Calculated properties

α-aluminum(III) oxide [R-3c], germanium–zinc defect pair (GeAl–ZnAl), charge +1, spin 1/2, about C1 symmetry, nucleus: O with 3 Al at 1.86 to 1.96 Å and 1 Zn at 2.08 Å, with the most spin by HSE -> N_p↑ − N_p↓ in the atom's PAW sphere 0.184 electrons
MoCl₅_ads + H_ads → MoCl₄_ads + HCl_ads on mixed Mo/Si-terminated tetragonal MoSi₂(110) by harmonic transition-state theory on RPBE//rev-vdW-DF2 (remark: the saddle is only one stage's, and another may be higher; DFT didn't follow the whole path) -> log10 of the forward reaction rate per site in s⁻¹ at unit coverages and 200 °C -5.7, log10 of the forward reaction rate per site in s⁻¹ at unit coverages and 300 °C -2.4, log10 of the forward reaction rate per site in s⁻¹ at unit coverages and 400 °C -0.1, log10 of the reverse reaction rate per site in s⁻¹ at unit coverages and 300 °C 2.2
amorphous InGaZnO4, reaction In-O + H2 → In-H + H-O of one molecule with one In-O bond, at one 2.2 Å bond picked for a low transition state, with the attacked In bonded to 5 O, and the leaving O to 2 Zn and 2 In at angles of 103°, 104° and 105° to the bond by PBE0-D3(BJ) on r²SCAN+rVV10 geometries (remark: a learned potential made the glass) -> computed supercell bandgap at the Γ point prior to insertion of the molecule 3.24 eV, computed Γ-point band gap of the supercell in the pre-reaction complex 3.32 eV
beta-gallium sesquioxide [C2/m], sulfur–vacancy defect pair (SO–VGa), charge 0, spin 1/2, on the Ga site with 4 O at a mean 1.84 Å and the O site with 3 Ga at a mean 1.87 Å, about C1 symmetry, nucleus: O with 3 Ga at 1.92 to 1.98 Å, 2.4 Å from the atom with the most spin by PBEsol on HSE06 geometries (remark: a lower, rearranged state exists; the sign means little, as η is near 1) -> ¹⁷O quadrupole coupling constant -1.18 MHz
hafnium zirconate [Pc], germanium-for-hafnium substitution (GeHf), total magnetization (μB): 1 for q = +1, 0 for q = 0 by HISS (remark: the carrier changes its orbital on the way; such barriers missed their lab check, and real ones can be far lower) -> Marcus barrier height for electron trapping at the defect with charge +1 2.26 eV
near-interface Ge dangling-bond defect backed by one Ge and two Si at SiO₂ on relaxed Si₀.₅Ge₀.₅(001), 0.5 Å into the Si0.5Ge0.5 from interface 2, total charge 0, reaction: Ge-H + H2O → Ge-OH + H2 by HISS (remark: one path at one site in one model; the products have a lower arrangement; not checked against measurements) -> reverse activation energy 1.26 eV, ΔE = E_final − E_initial 1.17 eV
fluorinated rutile SnO2(110), with 9.3 F per nm², reaction Sn* + F* + Ga(NMe2)3(g) → Sn(NMe2)* + GaF(NMe2)2(g) at a top Sn atom (originally bonded to 5 O and 1 F), 1.29 nm² cell by HSE06-D3(BJ)//r²SCAN+rVV10 (remark: not checked against measurements; a ligand is more a radical than an anion; electrons also move or pair; its electronic state is in doubt; sensitive to the slab's thickness) -> reaction energy of ligand uptake -0.71 eV
otherwise H-covered Si(001)-2×1, reaction Si(SiH3)4(g) → Si(SiH3)3* + SiH3* (dissociative adsorption) at the two atoms of one dimer (bare Si and bare Si), 2.36 nm² cell by HSE06-D3(BJ)//r²SCAN+rVV10 (remark: r2SCAN+rVV10 missed its lab check on barriers) -> E(TS) − E(adsorbed reactants) 0.47 eV, E_TS relative to the separated reactants -0.42 eV, reverse activation energy 2.83 eV, overall barrier E_b (biggest climb from any state to a downstream state in the energy diagram) 0.47 eV
a-Ga-Zn-O (cation ratio Ga:Zn = 1:1), O atom (bonded to 2 Ga and 2 Zn; 2.71 Å from the defect) at an O vacancy holding one H (charge -1; as H on metal; the missing O was bonded to 2 Ga and 1 Zn; nearest metals Zn at 1.7 Å, Ga at 1.7 Å, Ga at 2.1 Å, Zn at 3.4 Å and Ga at 3.5 Å) by LAK on r²SCAN geometries (remark: such values missed their lab check; a learned potential made the glass; metals trap two of the electrons) -> ¹⁷O quadrupolar coupling constant C_Q -2.40 MHz
HfO2 [Pca21], Al on Hf's site next to La on Hf's site, in its lowest form at each charge by DD-r²SCAN (remark: not checked against measurements) -> relaxation volume at charge -2, Fermi level at the top of the valence band 10.0 Å^3, relaxation volume of the defect with charge -2, electron chemical potential at the CBM 6.4 Å^3, dE_f/dε_∥ ((001) biaxial strain, tension positive, charge state -2, E_F = E_VBM) -178 meV/%, strain derivative of the defect formation energy under uniaxial tension along [100], charge state -2, Fermi level at the VBM -9 meV/%
rutile (titanium(IV) oxide), magnesium–vacancy defect pair (MgTi–VO), charge -1, spin 1/2, about C1 symmetry, nucleus: Ti with 6 O at 1.88 to 2.02 Å, 2.93 Å from the atom with the most spin by DD-PBE0 on HSE06 geometries (remark: not checked against measurements) -> C_Q(⁴⁷Ti) 15.5 MHz
iridium [Fm-3m], H-N interstitial pair, pair at 2.20 Å in a cell of 108 lattice sites, no bridging host atoms, 3 Ir in the first shell of H, 4 in that of N by PBEsol on rescaled r²SCAN geometries (remark: not checked against measurements) -> binding energy E_b (positive values indicate an attractive interaction) 0.021 eV
InSb (F-43m) with Sn on 6.25% of the In sites (9.0×10²⁰ cm⁻³), periodic array of neutral dopants, at the undoped r2SCAN+rVV10 lattice, no spin-orbit coupling by LAK on r²SCAN geometries (remark: not checked against measurements) -> number of free electrons donated by each dopant atom 1
titanium disilicide [Cmcm], rhenium-for-silicon substitution (ReSi), energetically preferred site among the inequivalent ones by optB86b-vdW on r²SCAN geometries (remark: not checked against measurements) -> defect formation energy of dissolved Re, chemical potentials fixed by bulk Re and bulk Si 1.34 eV
β-trisilicon tetranitride [P6₃/m], carbon–germanium defect pair (CSi–GeSi), total magnetization (μB): 1 for q = -1, 0 for q = -2 by HSE (remark: such energies were too low in their lab check) -> vertical photoluminescence energy for electron capture at charge -1 0.21 eV, E_opt (vertical), electron photoionization to the conduction band from charge -2 3.44 eV, vertical photoluminescence energy for hole capture at charge -2 2.33 eV, E_opt (vertical), hole photoionization to the valence band from charge -1 5.56 eV
bare Cu(110), ordered monolayer of the carboxylic acid C7H6O2 (R-COOH → RCOO* + ½ H2, R = phenyl) by BEEF-vdW on rev-vdW-DF2 geometries (remark: not checked against measurements; a thicker slab binds a little more weakly; a small difference, which magnifies errors) -> reaction energy ΔE_r per molecule inserted into the monolayer (from 3.19 to 3.72 molecules/nm², negative if downhill) -3.5 eV, reaction energy ΔE_r per molecule inserted into the monolayer (from 3.72 to 4.46 molecules/nm², negative if downhill) -1.1 eV